Formula  Space group  System  Theory  Result
GdNiC$_2$  Amm2  -  r2SCAN meta-GGA  largest local moment 6.99 Bohr magnetons; volume magnetization μ$_{0M}$ 0.00 T; abs(P(E$_F$)) 0.00 %; energetic preference for ferromagnetism over the lowest-lying alternative ordering -7 meV per magnetic atom
GaTeI  Pnnm  -  the RPA on parting layers (on PBEsol's orbitals, with r²SCAN+rVV10's spacing and relaxation)  RPA exfoliation energy 10.9 meV Å⁻²
NiIr$_2$O$_6$  P321  -  r2SCAN meta-GGA  incompressibility 242 GPa
TiNi$_6$Zn$_5$(20$\bar{1}$)  P2/m  NSP calculation  r2SCAN meta-GGA  surface energy γ 1.7 J/m^2